Computed values

compound; symmetry; case; theory; remark; result
CoY2MgO6; R-3, no. 148; (11-20) slab, d_slab = 10.8 Å; DFT-HSE06; -; ionization potential 7.15 eV
MoCr5ZrP4; Amm2, no. 38; -; AM05; doubtful: it includes the strain energy of another functional's geometry; formation energy -0.66 eV/atom